crystal & case & method & remark & result \\
\hline
GaN(0001) slab in which three of every four top gallium atoms carry OH and the fourth carries H2O & reaction MoCl5 → MoCl5* (in which the surface's O-H bond parts), simulation cell cross-section 1.05 nm² & HSE06-D3(BJ)//r²SCAN+rVV10 & r2SCAN+rVV10 missed its lab check on barriers; from a constrained structure, not a true saddle; the polar slab has an unscreened field; the slab has a lower form & transition-state energy relative to the separated reactants -0.56 eV \\
bare Mo(110) & reaction MoF6 → MoF4* + F* + F* at a full inhibitor layer of ethanol (bound by EtOH → C2H5O* + ½ H2; 5.9 per nm²), less one molecule per cell,, 1.54 nm² cell & rev-vdW-DF2//r²SCAN+rVV10 & not checked against measurements; the inhibitors move aside, over an unknown barrier; the reference layer relaxed to a lower form & transition-state energy relative to the separated reactants -2.32 eV; barrier height measured from the adsorbed state 0.68 eV; ΔE, separated reactants → adsorbed products -3.23 eV \\
a-Si3N4 with 4.3 NH2/nm² and 4.3 NH/nm² & reaction N-H* + HfCp(NMe2)3 → N-Hf(C5H5)(NMe2)2* + HNMe2 (HfCp(NMe2)3 = (cyclopentadienyl)tris(dimethylamido)hafnium), simulation cell cross-section 1.16 nm² & optB88-vdW//r²SCAN+rVV10 & r2SCAN+rVV10 missed its lab check on barriers; its edge-sharing tetrahedra may be unusually reactive; one patch of a glass that a learned potential made; the slab has a lower form & transition-state energy relative to the separated reactants -0.61 eV \\
aminated (001) surface of monoclinic HfO2 with bridging NH2 and OH densities of 3.8 and 3.8 nm⁻², respectively & reaction N-H* + Ru(tmm)(CO)3 → N-Ru(CO)3(tmm·H)* (Ru(tmm)(CO)3 = tricarbonyl(trimethylenemethane)ruthenium), simulation cell cross-section 1.06 nm² & HSE06-D3(BJ)//r²SCAN+rVV10 & r2SCAN+rVV10 missed its lab check on barriers; the slab has a lower form & transition-state energy relative to the separated reactants 0.90 eV \\
pristine Ru(0001) & reaction Ru(tmm)(CO)3 → C7H5O3Ru* + H* (by C-H scission; Ru(tmm)(CO)3 = tricarbonyl(trimethylenemethane)ruthenium) at a full inhibitor layer of pinacolborane (bound by HBpin → BC6H12O2* + ½ H2; 2.5 per nm²), simulation cell cross-section 1.57 nm² & optB88-vdW//r²SCAN+rVV10 & not checked against measurements; the inhibitors move aside, over an unknown barrier; the top may be a constrained point on the way into the layer & transition-state energy relative to the separated reactants 1.39 eV; ETS(inhibited) − ETS(uninhibited), each at its best site 4.11 eV \\
OH-terminated amorphous SiO2 (4.1 OH nm⁻²) & reaction O-H* + RuO4 → O-RuO3(OH)* at a full inhibitor layer of (dimethylamino)dimethyl(octyl)silane (bound by SiMe2(nOct)(NMe2) + H* → SiC10H23* + C2H7N; 2.8 per nm²), simulation cell cross-section 1.45 nm² & HSE06-D3(BJ)//r²SCAN+rVV10 & not checked against measurements; an unconfirmed saddle; one patch of a glass that a learned potential made; the slab has a lower form & transition-state energy relative to the separated reactants 1.52 eV; barrier height measured from the adsorbed state 2.15 eV; ETS(inhibited) − ETS(uninhibited), each at its best site 0.72 eV \\
bare Pt(111) & reaction Hf(NMe2)4 → Hf(NMe2)3* + NMe2* (Hf(NMe2)4 = tetrakis(dimethylamido)hafnium) at a full inhibitor layer of pyridine (bound by pyridine → C5H4N* + ½ H2; 4.2 per nm²), less one molecule per cell,, 1.67 nm² cell & r²SCAN+rVV10 & not checked against measurements; from a constrained structure, not a true saddle & transition-state energy relative to the separated reactants 1.46 eV; barrier height measured from the adsorbed state 2.44 eV; ETS(inhibited) − ETS(uninhibited), each at its best site 4.84 eV \\
bare Cu(111) & reaction Ru(C6H6)(chd) → C12H13Ru* + H* (by C-H scission; Ru(C6H6)(chd) = (benzene)(1,3-cyclohexadiene)ruthenium) at a full inhibitor layer of aniline (bound by aniline → C6H6N* + ½ H2; 5.4 per nm²), less one molecule per cell,, 1.48 nm² cell & rev-vdW-DF2//r²SCAN+rVV10 & not checked against measurements; a higher saddle may lie on the way; an unconfirmed saddle & transition-state energy relative to the separated reactants 3.21 eV; barrier height measured from the adsorbed state 3.80 eV; ETS(inhibited) − ETS(uninhibited), each at its best site 2.90 eV \\
hydroxylated h-La2O3(0001) with 10.0 OH nm⁻² & reaction Ru(tmm)(CO)3 → Ru(tmm)(CO)2* + CO (Ru(tmm)(CO)3 = tricarbonyl(trimethylenemethane)ruthenium) at a full inhibitor layer of aniline (bound by aniline + OH* → C6H6N* + H2O; 3.3 per nm²), less one molecule per cell,, simulation cell cross-section 1.20 nm² & HSE06-D3(BJ)//r²SCAN+rVV10 & not checked against measurements; the slab has a lower form; the surface has many forms, and lower ones may exist & transition-state energy relative to the separated reactants 1.10 eV; barrier height measured from the adsorbed state 1.98 eV; ETS(inhibited) − ETS(uninhibited), each at its best site 0.45 eV; ΔE, separated reactants → adsorbed products 0.98 eV; reaction energy from the separated reactants to the separated products 0.91 eV \\
pristine W(110) & reaction Hf(OiPr)4 → Hf(OiPr)3* + OiPr* (Hf(OiPr)4 = tetraisopropoxohafnium) at a full inhibitor layer of butanethiol (bound by BuSH → C4H9S* + ½ H2; 6.1 per nm²), less one molecule per cell,, simulation cell cross-section 1.48 nm² & optB88-vdW//r²SCAN+rVV10 & not checked against measurements; from a constrained structure, not a true saddle; the reference layer relaxed to a lower form & transition-state energy relative to the separated reactants 4.62 eV; barrier height measured from the adsorbed state 5.67 eV; ETS(inhibited) − ETS(uninhibited), each at its best site 7.67 eV \\
pristine Co(0001) & reaction Ru(acac)2(CO)2 → Ru(acac)2(CO)* + CO* (Ru(acac)2(CO)2 = bis(acetylacetonato)dicarbonylruthenium), simulation cell cross-section 1.47 nm² & rev-vdW-DF2//r²SCAN+rVV10 & r2SCAN+rVV10 missed its lab check on barriers & transition-state energy relative to the separated reactants -1.10 eV \\
clean (100)-oriented TiN surface & reaction [C4H7O2]* + Ru(EtCp)2 → EtCp* + [C4H7O2]Ru(EtCp)* (Ru(EtCp)2 = bis(ethylcyclopentadienyl)ruthenium) at a full inhibitor layer of butanoic acid (bound by nPrCOOH → C4H7O2* + ½ H2; 5.6 per nm²), less one molecule per cell,, simulation cell cross-section 1.78 nm² & optB88-vdW//r²SCAN+rVV10 & not checked against measurements; a lower path may exist; from a constrained structure, not a true saddle & transition-state energy relative to the separated reactants 4.86 eV; barrier height measured from the adsorbed state 5.81 eV \\
Si0.5Ge0.5(100), with OH on each dimer's Si and H on its Ge, on alternate sides of the row & reaction Ge-H* + MoCl5 → Ge-MoCl4* + HCl at a full inhibitor layer of (dimethylamino)trimethylsilane (bound by SiMe3(NMe2) + H* → SiC3H9* + C2H7N; 3.3 per nm²), 1.22 nm² cell & r²SCAN+rVV10 & not checked against measurements; an electron may have moved between the precursor and the surface; from a constrained structure, not a true saddle; one random arrangement of the alloy & transition-state energy relative to the separated reactants 3.26 eV; barrier height measured from the adsorbed state 4.01 eV; ETS(inhibited) − ETS(uninhibited), each at its best site 4.08 eV \\
disordered RuO2 layer on Ru(0001), with 3.8 OH per nm² (a model of ruthenium's native oxide) & reaction O-H* + Ru(tmm)(CO)3 → O-Ru(CO)3(tmm·H)* (Ru(tmm)(CO)3 = tricarbonyl(trimethylenemethane)ruthenium) at a full inhibitor layer of bis(dimethylamino)dimethylsilane (bound by SiMe2(NMe2)2 + H* → SiC4H12N* + C2H7N; 1.9 per nm²), 1.57 nm² cell & r²SCAN+rVV10 & not checked against measurements; from a constrained structure, not a true saddle; one patch of a glass that a learned potential made; the true top may be higher & transition-state energy relative to the separated reactants 0.88 eV; ETS(inhibited) − ETS(uninhibited), each at its best site 0.97 eV \\
OH-terminated amorphous Al2O3 (7.2 OH nm⁻²) & reaction [C7H5O2]* + MoCl5 → Cl* + [C7H5O2]MoCl4* at a full inhibitor layer of benzoic acid (bound by PhCOOH + OH* → C7H5O2* + H2O; 4.5 per nm²), less one molecule per cell,, simulation cell cross-section 1.11 nm² & rev-vdW-DF2//r²SCAN+rVV10 & not checked against measurements; from a constrained structure, not a true saddle; one patch of a glass that a learned potential made; the slab has a lower form & transition-state energy relative to the separated reactants 1.49 eV; barrier height measured from the adsorbed state 2.18 eV \\
amorphous MoO3 with 4.1 OH per nm² (a model of molybdenum's native oxide) & reaction MoCl5 → MoCl4* + Cl* at a full inhibitor layer of acetic acid (bound by AcOH + OH* → C2H3O2* + H2O; 4.1 per nm²), 1.46 nm² cell & optB88-vdW//r²SCAN+rVV10 & not checked against measurements; a structure isn't fully relaxed; from a constrained structure, not a true saddle; may be too low, as electrons probably enter the slab's coarsely sampled conduction band; one patch of a glass that a learned potential made; the reference layer relaxed to a lower form; the top may be a constrained point on the way into the layer & transition-state energy relative to the separated reactants -0.71 eV; ETS(inhibited) − ETS(uninhibited), each at its best site 0.16 eV \\
bare cubic TaN(100), distorted & reaction MoCl5 → MoCl4* + Cl*, 1.54 nm² cell & r²SCAN+rVV10 & this method missed its lab check on barriers; a structure isn't fully relaxed; from a constrained structure, not a true saddle; the ideal slab's distortion is peculiar to this cell & transition-state energy relative to the separated reactants -7.39 eV \\
pristine Ir(111) & reaction Ru(tmm)(CO)3 → C7H5O3Ru* + H* (by C-H scission; Ru(tmm)(CO)3 = tricarbonyl(trimethylenemethane)ruthenium) at a full inhibitor layer of aniline (bound by aniline → aniline*; 1.3 per nm²), simulation cell cross-section 1.59 nm² & r²SCAN+rVV10 & not checked against measurements; other bonds change too & transition-state energy relative to the separated reactants -3.10 eV; ETS(inhibited) − ETS(uninhibited), each at its best site -0.12 eV; ΔE, separated reactants → adsorbed products -3.64 eV \\
Cl/Si(100)-(2×1) at one Cl per dimer atom & reaction Cl* + Hf(NEtMe)4 → NEtMe* + HfCl(NEtMe)3 (Hf(NEtMe)4 = tetrakis(ethylmethylamido)hafnium), simulation cell cross-section 1.18 nm² & optB88-vdW//r²SCAN+rVV10 & r2SCAN+rVV10 missed its lab check on barriers; a lower path may exist & transition-state energy relative to the separated reactants 0.26 eV \\
a-WO3 surface (4.1 OH nm⁻²) representing the native oxide of tungsten & reaction O-H* + MoCl5 → O-MoCl4* + HCl at a full inhibitor layer of ethanol (bound by EtOH + OH* → C2H5O* + H2O; 3.4 per nm²), simulation cell cross-section 1.46 nm² & HSE06-D3(BJ)//r²SCAN+rVV10 & not checked against measurements; a surface atom is drawn up, over an unknown barrier; from a constrained structure, not a true saddle; one patch of a glass that a learned potential made; the products lie above the transition state & transition-state energy relative to the separated reactants -0.47 eV; ETS(inhibited) − ETS(uninhibited), each at its best site -0.22 eV \\